r2SCAN predicts that the 237Np Mössbauer effect in trigonal cesium barium neptunium bromide CsBaNpBr6 (P-31c, trigonal) has an isomer shift against NpAl2 (Np) of 29 mm/s.

r²SCAN+rVV10 gives the 237Np Mössbauer effect in monoclinic actinium magnesium neptunium sulfide Ac2MgNpS6 (P21/c, monoclinic) an isomer shift against NpAl2 (Np) of -6 mm/s.